First-principles data

r2SCAN meta-GGA predicts that Ti2Pd9Au (P4/mmm) has a CIELAB lightness of 84, an a* value of 1, a yellowness (b*) of 1 and a metric chroma C*$_{ab}$ of 1.